Computed values

[r2SCAN+rVV10] ZrSeS [P3m1, #156]: volume = 24.2 Å³/atom
[DFT (r2SCAN)] Li2AgBi [F-43m, #216]: calculated band gap = 0.00 eV
[r2SCAN+U] CuPd3O4 [Pnnm, #58]: largest atomic moment = 0.63 μB, magnetisation = 0.00 T, lead of parallel spins over the best other order = -9 meV per magnetic atom
[Boltzmann equation in PET-MAD, on a structure that the potential relaxed and DFT didn't] Ag6SiSO8 [I41/amd, #141], temperature: 300: share of the lattice thermal conductivity that is tunnelling between modes at 300 K by the Boltzmann equation in a learned potential = 28.01 %, share of the heat-carrying phonons' scattering that is by four-phonon collisions at 300 K by the Boltzmann equation in a learned potential = 15.1 %, free path beyond which half of the heat is carried at 300 K by the Boltzmann equation in a learned potential = 10.5 nm, lattice thermal conductivity along a at 300 K by the Boltzmann equation in a learned potential = 1.20 W/(m K), lattice thermal conductivity along b at 300 K by the Boltzmann equation in a learned potential = 1.20 W/(m K), lattice thermal conductivity along c at 300 K by the Boltzmann equation in a learned potential = 1.49 W/(m K)
[DFT (r2SCAN)] BaSrHgSn(0 1 3) [Amm2, #38] (remark: perhaps lowered by a distortion): surface energy = 0.51 J/m2
[r2SCAN+U] Rb6Ni5O9(O2) [P-1, #2]: formation energy = -1.18 eV/atom
[r2SCAN+rVV10] RuSbAs [P21/c, #14], temperature: 300: lattice thermal conductivity in its best direction at 300 K by the Boltzmann equation in r2SCAN = 22.94 W/(m K), mean lattice thermal conductivity with one isotope of each element at 300 K by the Boltzmann equation in r2SCAN = 21.19 W/(m K), share of the heat-carrying phonons' scattering that is by four-phonon collisions at 300 K by the Boltzmann equation in r2SCAN = 3.0 %, free path beyond which half of the heat is carried at 300 K by the Boltzmann equation in r2SCAN = 93.5 nm, lattice thermal conductivity along a at 300 K by the Boltzmann equation in r2SCAN = 20.43 W/(m K), lattice thermal conductivity along b at 300 K by the Boltzmann equation in r2SCAN = 22.94 W/(m K)
[r2SCAN with the coupling to phonons] LaRhAs [I41md, #109], spin-orbit: if heavy: Sommerfeld coefficient γ in r2SCAN, with any correction for spin-orbit coupling = 5.46 mJ/(mol K²)